Calculated properties

We ran r2SCAN meta-GGA on a (100) slab of FeB [Cmcm] (t_film = 5.7 Å) (remark: doubtful: it includes the strain energy of another functional's geometry) and found that its surface energy per unit area is 3.13 J/m².